Simulation summary

Formula  Space group  Functional  E_f [eV per atom]
Cs2PdTe2  Pbam  r2SCAN+rVV10  -0.84
GeK2Pd2  R-3m  r2SCAN  -0.30
Cu2AuVSe4  P-42c  r2SCAN  -0.48
PoRa  P6_3/mmc  r2SCAN  -1.74
Mn3Te  Pmmn  r2SCAN  -0.17
BaCd4S5  P-4m2  r2SCAN+rVV10  -1.08
Bi2Cu3La3Sb2  I2_13  r2SCAN+rVV10  -0.87
NiSn2  Fm-3m  r2SCAN  -0.13